{"compound": "Ga2 Ni1 Sc6", "space_group": "P6̄2m", "system": "V_Sc⁰ center (14-fold site), vs. pure elements, 27 atoms/cell", "method": "PET-OMat-S (machine-learned potential)", "energy of formation [eV]": 1.65}
{"compound": "Au3 C6 Cs2 K1", "space_group": "C2/m", "method": "r2SCAN", "mass density [g/cm³]": 4.822, "average distance from each atom to its closest neighbor [angstrom]": 1.929, "cell length a [angstrom]": 12.16, "lattice parameter b [angstrom]": 6.581, "c-axis lattice parameter [angstrom]": 8.384, "β (conventional cell) [deg]": 96.61}
{"compound": "Al1 B1 N2", "space_group": "P3m1", "system": "Si_B center, substituted fraction x = 1/9", "method": "HSE06@PBE", "calculated width of the largest electronic gap close to EF [eV]": 3.003, "calculated gap between the highest occupied and lowest unoccupied levels [eV]": 1.515, "total magnetic moment per cell [Bohr magnetons]": 1, "maximum atom-resolved spin moment [Bohr magnetons]": 0.121}
{"compound": "Br1 Cl3 Cs4", "space_group": "Pm3̄m", "system": "V_Cl⁰ center, vs. pure elements, 32 atoms/cell", "method": "LDA", "remark": "doubtful: it includes the strain energy of another functional's geometry", "energy of formation [eV]": 5.18}
{"compound": "NaCl-type indium monophosphide", "method": "PBEsol", "D(E) averaged from about 0.4 eV below to about 0.4 eV above EF [states/eV per atom]": 0.483}
{"compound": "C2 Si1 Sn5", "space_group": "Pm", "method": "r2SCAN", "D(E) averaged from about 0.4 eV below to about 0.4 eV above EF [states/eV per atom]": 0.265}
{"compound": "B1 Ir4 Mg2 Sc2", "space_group": "I4/mmm", "method": "r2SCAN", "ΔHf [eV/atom]": -0.75}
{"compound": "Ru2Co", "space_group": "P-3m1", "system": "Pd substituting for Ru, 1 in 18", "method": "HSE06", "D(E) averaged from about 0.4 eV below to about 0.4 eV above EF [states/eV per atom]": 0.529, "spin polarisation of the electronic states near the Fermi level [%]": -2.64, "maximum atom-resolved spin moment [Bohr magnetons]": 2.334}
{"compound": "Ag1 Au1 K2 O4", "space_group": "Amm2", "system": "(010)-oriented surface, film 8.6 angstroms in thickness", "method": "r2SCAN", "calculated band-gap energy [eV]": 0.61}
{"compound": "Sc2Ge", "space_group": "P4/nmm", "system": "(101) surface, 10.6 Å film", "method": "r2SCAN", "average distance from each atom to its closest neighbor [angstrom]": 2.760, "height difference between the highest and lowest nuclei in the film [angstrom]": 9.150, "shortest interatomic distance [angstrom]": 2.618}
{"compound": "Sn2CdHgSe4", "space_group": "Pm", "method": "r²SCAN+D3(BJ)", "remark": "doubtful: two programs disagree under rev-vdW-DF2", "V/N [Å³ per atom]": 30.1}
{"compound": "fluorite-type nickel disilicide", "system": "Re_Ni center, substituted fraction x = 1/8", "method": "HSE06", "substitutional energy [eV]": 0.97}
{"compound": "Co1 Fe1 Mn1 Ni1", "space_group": "I4̄m2", "system": "(100)-oriented surface, film 3.5 angstroms in thickness", "method": "HSEsol", "D(E) averaged from about 0.2 eV below to about 0.2 eV above EF [states/eV per atom]": 0.162, "spin polarisation of the electronic states near the Fermi level [%]": 57.33, "maximum atom-resolved spin moment [Bohr magnetons]": 4.215}
{"compound": "Al1 Pt2 Sc3", "space_group": "Immm", "system": "(100)-oriented surface, film 3.5 angstroms in thickness", "method": "vdW-DF3-opt1", "D(E) averaged from about 0.2 eV below to about 0.2 eV above EF [states/eV per atom]": 1.040}
{"compound": "Ca1 Li1 Mg1 N3 Si1", "space_group": "C2/m", "system": "S_N center (4-fold site), substituted fraction x = 1/12", "method": "r²SCAN+rVV10", "total magnetic moment per cell [Bohr magnetons]": 1, "maximum atom-resolved spin moment [Bohr magnetons]": 0.067}
{"compound": "Al4 In1 P3 Sb2", "space_group": "R3m", "system": "(112̄0)-oriented surface, film 4.1 angstroms in thickness", "method": "HSE06", "calculated smallest direct gap [eV]": 2.546}
{"compound": "Al2 Fe1 Mn1", "space_group": "P4/mmm", "method": "r2SCAN", "cell length a [angstrom]": 2.891, "c-axis lattice parameter [angstrom]": 5.959}
{"compound": "scheelite strontium tungsten oxide", "system": "Lu_Sr center, dopant: Lu, 25%", "method": "HSE06", "calculated width of the largest electronic gap close to EF [eV]": 3.917, "calculated gap between the highest occupied and lowest unoccupied levels [eV]": 1.123, "total magnetic moment per cell [Bohr magnetons]": 1}
{"compound": "Cu1 Ga1 Ni1 Rh1", "system": "slab model of the (110) surface, thickness of about 8 Å, with substitution of the outermost Cu by Au", "method": "vdW-DF3-opt1", "work function [eV]": 5.30}
{"compound": "Ga5 In1 N5 Sb1", "space_group": "P3m1", "method": "AM05", "D(E) averaged from about 0.4 eV below to about 0.4 eV above EF [states/eV per atom]": 0.110}
{"compound": "Hg2 S6 Se1 Te1 Zn6", "space_group": "Imm2", "method": "r2SCAN", "V/N [Å³ per atom]": 22.5}
{"compound": "Ca3TeO6", "space_group": "P21/c", "system": "P substituting for O (site 2 of 3), 1 in 24", "method": "r²SCAN+D4", "total magnetic moment per cell [Bohr magnetons]": 1, "maximum atom-resolved spin moment [Bohr magnetons]": 0.452}
{"compound": "Bi1 Br6 Rh1", "space_group": "C2", "system": "nanosheet, N = 3 layers", "method": "TM", "calculated band-gap energy [eV]": 1.52}
{"compound": "Sc4RhNi2Zn", "space_group": "R-3m", "system": "Ru substituting for Rh, 1 in 4", "method": "SOGGA", "D(E) averaged from about 0.4 eV below to about 0.4 eV above EF [states/eV per atom]": 0.652}